| crystal | space group | method | energy of formation [eV per atom] |
|---|---|---|---|
| AgCo8 | I4/mmm | PET-OMat-S (machine-learned potential) | 0.22 |
| Cd3Ir4Si | I4/mmm | PBEsol | 0.08 |